Calculations on K3NaFeCl6 (R-3m, rhombohedral) with SCAN yield a net moment of 0.36 μB per atom.
Calculations on Cr2SeTe (Pmn21, orthorhombic) (uniaxially strained by +1.6% along [100]) with LDA yield a net moment of 0.00 μB per atom.